r2SCAN run on Sr3Mg3Ga8 in C2/m, Zn substituting for Ga (5-fold site), 1 in 16 finished: lattice constant a = 14.50 Å, lattice constant b = 10.03 Å, lattice constant c = 4.467 Å, mean distance from the doped site to its 5 nearest neighbours = 2.668 Å, change in volume per atom = -0.148 %
r²SCAN+rVV10 run on ZrMoS4 in No. 164 finished: lattice constant a = 3.365 Å, lattice constant c = 24.76 Å
PBEsol run on PdSn4 in No. 12 finished: lattice constant a = 9.155 Å, lattice constant b = 9.130 Å, lattice constant c = 5.624 Å
r2SCAN run on gallium niobate (GaNbO4) in No. 12, substitutional lead impurity at the gallium site (Pb_Ga), 1 in 6 finished: lattice constant a = 12.81 Å, lattice constant b = 3.792 Å, lattice constant c = 6.767 Å, mean distance from the doped site to its 6 nearest neighbours = 2.272 Å, change in volume per atom = 4.754 %
PBEsol run on IrNi2AgO6 in R3 finished: lattice constant a = 5.076 Å, lattice constant c = 13.88 Å
r2SCAN run on Ga3Al4P4As3 in R3m finished: lattice constant a = 3.927 Å, lattice constant c = 67.40 Å
r2SCAN run on ZrCo4Au in No. 216 finished: lattice constant a = 6.857 Å
r2SCAN run on Ag2Al in No. 8 finished: lattice constant a = 10.40 Å, lattice constant b = 2.914 Å, lattice constant c = 6.743 Å
HSE06+D3 run on BeZnI4 in I222, Cu substituting for Zn, 1 in 8 finished: lattice constant a = 6.390 Å, lattice constant b = 6.450 Å, lattice constant c = 11.44 Å, mean distance from the doped site to its 4 nearest neighbours = 2.576 Å, change in volume per atom = 0.111 %
r2SCAN run on Ga5AlP3As3 in No. 156, substitutional mercury impurity at the gallium site (Hg_Ga) (site 1 of 5), 1 in 15 finished: lattice constant a = 3.939 Å, lattice constant c = 19.43 Å, mean distance from the doped site to its 4 nearest neighbours = 2.571 Å, change in volume per atom = 1.074 %
PBEsol run on VFe4Ga3 in No. 139, substitutional zinc impurity at the gallium site (Zn_Ga) (site 2 of 2), 1 in 15 finished: lattice constant a = 4.013 Å, lattice constant c = 11.34 Å, mean distance from the doped site to its 8 nearest neighbours = 2.468 Å, change in volume per atom = 0.015 %
r2SCAN run on Hf2ZrTi3N6 in No. 8, substitutional bismuth impurity at the titanium site (Bi_Ti) (site 3 of 3), 16.7% Bi finished: lattice constant a = 13.89 Å, lattice constant b = 3.189 Å, lattice constant c = 6.339 Å, mean distance from the doped site to its 6 nearest neighbours = 2.371 Å, change in volume per atom = 5.689 %